Task: estimate the GGA-PBEsol result for Cu at a (11-24)[1-100] STGB in hcp Ru (GB solute coverage = 1.55 atoms nm⁻²) (remark: the same calculation in r2SCAN missed its lab check).
Answer: segregation energy from its most stable site in bulk Ru (negative if bound) (most stable site) -0.58 eV